- the gas-phase dissociative electron attachment e⁻ + TiH3(SH) → TiH3⁻ + SH: B2GP-PLYP-D3(BJ)//ωB97X-D3(BJ) (remark: not checked against measurements) 0 K thermochemical threshold energy 2.23 eV
- step in which adsorbed CHCCHCCH and adsorbed O react to give adsorbed CHCCHCC and adsorbed OH on Ru(0001): optB88-vdW//rev-vdW-DF2 (remark: the same calculation in rev-vdW-DF2 missed its lab check) E$_{a}$ relative to separately adsorbed reactants 1.80 eV
- unsupported (100) nanosheet comprising 6 cationic layers of antipolar Pbca-HfO$_{2}$, indices referred to a 10.0 × 5.2 × 5.0 Å cell, in-plane lattice parameters optimized, as-cut areas used, clean surfaces: HSE06 on r2SCAN+rVV10 geometries (remark: not checked against measurements; the k-mesh can miss a band edge) mean IE of the two faces 8.21 eV, EA (average of both surfaces) 2.85 eV, calculated band gap (counting any surface states) 5.36 eV
- InGaZnO$_{4}$ in the amorphous phase, Zn atom (bonded to 4 O and 1 H; to 5 O without the defect; 1.84 Å from the defect) at an O vacancy holding one H (charge +1; as H on metal; the missing O was bonded to 1 In, 1 Ga and 1 Zn; nearest metals Zn at 2.0 Å, Ga at 2.0 Å, In at 2.5 Å, Ga at 2.7 Å and Ga at 3.1 Å): HSE06 on r2SCAN geometries (remark: such values missed their lab check; a learned potential made the glass) QCC C_Q for Zn-67 -22.1 MHz
- amorphous In-Ga-Zn oxide (In:Ga:Zn = 1:2:1), O atom (bonded to 2 Ga and 1 Zn; 3.02 Å from the defect) at an O vacancy (charge +2; the missing O was bonded to 3 Ga; nearest metals Ga at 2.5 Å, Ga at 2.7 Å, Ga at 3.3 Å, Zn at 3.3 Å and Zn at 3.4 Å): r2SCAN meta-GGA (remark: such values missed their lab check; a learned potential made the glass; includes a lasting rearrangement of the glass) ¹⁷O C_Q -6.11 MHz, asymmetry parameter η of the electric field gradient tensor 0.57
- α-quartz SiO2 [P3221], Se on O's site, net spin 1 μB at charge +1 and 0 μB at charge 0: HSE06 hybrid DFT mass-weighted displacement ΔQ between charge states +1 and 0 1.76 amu^½ Å, maximum displacement of any atom between the q = +1 and q = 0 geometries 0.12 angstrom
- fourth transition state in the aqueous cleavage of the Si-O bond of Si(OSiH3)F2-OSiH3 (a cluster model of SiO2) by HO2⁻ (keeping its O-O bond), 3 further explicit waters, etchant at 1 mol/L, associative path; at this point: Si-O breaks: B3LYP-D4/C-PCM Si–O(leaving group) distance 2.440 angstrom, magnitude of the imaginary wavenumber 56 1/cm
- a free-standing (111) film of 5 cation layers cut from monoclinic (P21/c) Hf0.5Zr0.5O2, Hf and Zr in alternate planes, at +3% biaxial strain, bare: LDA on r2SCAN+rVV10 geometries (remark: not checked against measurements) E$_{surf}$ (mean of both faces, relative to the equally strained crystal) 1.66 J m⁻², energy with respect to strain-free monoclinic bulk (P21/c) 627.2 meV per cation, energy of the equally strained parent crystal relative to the unstrained bulk monoclinic (P21/c) phase 89.0 meV per cation, magnitude of the vacuum-level step across the film 0.01 eV
- one Cu adatom on free-standing monolayer 1H-MoS$_{2}$ with one Mo replaced by Nb: rev-vdW-DF2 on r2SCAN+rVV10 geometries (remark: not checked against measurements) out-of-plane migration barrier through the layer from the landing site 4.76 eV
- cubic TiN [Fm$\bar{3}$m, no. 225], molybdenum on a titanium site at a coherent twin boundary on (111) passing through the cation plane: r2SCAN meta-GGA (remark: not checked against measurements; the reference site may not be converged) segregation energy at the site closest to the fault plane (negative = bound) -0.491 eV, Δγ per 1% of sites (dilute random solution estimate) -8.0 mJ/m²
- amorphous multicomponent oxide with In, Ga and Zn cations in a mole ratio of 1:3:2, O atom (neighbours Ga at 1.84 Å (which has 5 O), Ga at 1.85 Å (4 O), In at 2.21 Å (5 O)), defect-free, quenched sample 2, rearranged to a lower-energy structure, broadened by 1 eV, energy axis aligned to the experimental ZnO peak: LAK with a full core hole on r2SCAN geometries (remark: such values missed their lab check; a learned potential made the glass) onset energy of the oxygen K-edge NEXAFS spectrum at the 0.25 Mb level 531.94 eV, O K-edge absorption centroid position in the 528–548 eV window 538.83 eV, O K-edge NEXAFS peak position (1st of 4) 535.2 eV, O K-edge photoabsorption peak location (no. 2 of 4) 537.1 eV, oxygen K-edge NEXAFS peak position (3rd peak out of 4) 540.8 eV, oxygen K-edge absorption peak energy (4th of 4 peaks) 546.4 eV
- rutile TiO2 with 1 Ge for Ti in 8 formula units, (001) film at +2% biaxial strain, space group P-1, the ideal rutile cell's axes a ≤ b, single domain at 0 K and fixed strain: r2SCAN+rVV10 with PBEsol's Born charges and ε∞ (remark: this method missed its lab check; functionals disagree on whether it's polar; undoped rutile TiO2 comes out much too soft) minimum principal static relative permittivity 84.7, median eigenvalue of the static permittivity tensor ε$_{s}$ 183, largest principal zero-frequency dielectric constant 650